Simulation summary

Q: What does r²SCAN+rVV10 give for the removal of one surface atom as SiCl4(g) on Si(111), with one Cl on each top Si atom, after adsorbing 1.7 Cl per nm² (1.15 nm² cell) (remark: not checked against measurements; a rebuilt layer, which a real surface needn't reach; an upper bound)?
A: The E_rem, lowest value among the sites found, any ligands sourced from the surface is 1.48 eV.

Task: estimate the rev-vdW-DF2//r²SCAN+rVV10 result for the removal of one surface atom as NH3(g) on AlN(10-10), with one OH on each top Al and one H on each top N, after adsorbing 4.3 HCl per nm² (surface unit cell of 0.93 nm²) (remark: not checked against measurements; a rebuilt layer, which a real surface needn't reach; an upper bound; the starting surface has a lower form).
Answer: E_rem, lowest value among the sites found, any ligands sourced from the surface 2.29 eV

Task: estimate the RPBE//r²SCAN+rVV10 result for the removal of one surface atom as Mo(g) on initially clean Mo(110) after adsorption of 1.2 Cl atoms per nm² (surface unit cell of 0.84 nm²) (remark: not checked against measurements; an upper bound).
Answer: E_rem, lowest value among the sites found, any ligands sourced from the surface 6.74 eV

Q: What does HSE06//r²SCAN+rVV10 give for the removal of one surface atom as GeCl4(g) on Si0.5Ge0.5(100)-(2×1), with one H on each dimer atom, after replacing 4.9 H per nm² by Cl (1.23 nm² cell) (remark: not checked against measurements; an upper bound; one random arrangement of the alloy)?
A: The E_rem, lowest value among the sites found, any ligands sourced from the surface is 6.51 eV.